compound & symmetry & system & functional & remark & result & experiment \\
\hline
W$_2$C (tungsten semicarbide) & P$\bar{3}$1m, #162 & (11$\bar{2}$1)-oriented surface & DFT (r2SCAN) & - & specific surface energy 2.49 J/m² & - \\
CaFe$_2$NaO$_{12}$Si$_4$ & P1, #1 & - & derived from the RPA on the spins' coupling (on r2SCAN+U's orbitals) & too small to rank the orders & RPA energy of the ferromagnetic state relative to the most stable antiparallel order 1.1 meV per magnetic atom & - \\
GeMn$_5$ & P$\bar{1}$, #2 & (211)-oriented surface & DFT (r2SCAN) & - & specific surface energy 1.24 J/m² & - \\
Al2SbP & I-42d & - & diffusion Monte Carlo on cohesion (with LDA's fixed nodes, against r2SCAN+rVV10) & - & cohesive energy correction ΔE$_{coh}$ from diffusion quantum Monte Carlo -0.16 eV/atom & - \\
OsSnTh$_2$ & P2$_1$/m, #11 & - & r2SCAN+rVV10 & - & magnetization M 0.00 Bohr magnetons per atom & - \\
C$_2$GaTi$_4$ & Cmcm, #63 & - & PBEsol+DMFT at 600 K with a fixed double counting, paramagnetic & - & gap in the paramagnetic DMFT spectral function 0.0 eV; mass renormalisation factor within DMFT 1.16; γ per formula unit (DMFT) 10.8 mJ/(mol K²); DMFT instantaneous local magnetic moment 1.587 μB; long-time μ$_{loc}$ (DMFT) 0.16 μB & - \\
MgPd8Sn2 & Immm & - & DFT (r2SCAN) & - & volumetric mass density 10.19 g cm⁻³; decomposition energy ΔE$_d$ (compound minus competing phases) 38 meV per atom; cohesive energy of the solid 4.22 eV/atom; DOS(E$_F$) 0.32 per eV per atom & - \\
Co2Si-type dinickel germanide & - & (013)-oriented surface, non-spin-polarized & DFT (r2SCAN) & - & specific surface energy 1.50 J/m² & - \\
Ag$_2$Sc & I4/mmm, #139 & - & DFT (r2SCAN) & - & cell volume per atom 18.6 Å³/atom & - \\
BaAg2SiS4 & I-42m & (101) surface & DFT (r2SCAN) & - & specific surface energy 0.49 J/m² & - \\
rock salt zirconium monosulfide & - & - & DFT (r2SCAN) & - & computed E$_g$ 0.00 eV & band gap 0 eV (NaCl type, a metal, no gap) \\
BiCu$_7$O$_{12}$ & Im$\bar{3}$, #204 & - & r2SCAN+U & - & strain at ultimate tensile strength (UTS) 12 %; theoretical tensile strength along a cube axis 19.1 GPa & - \\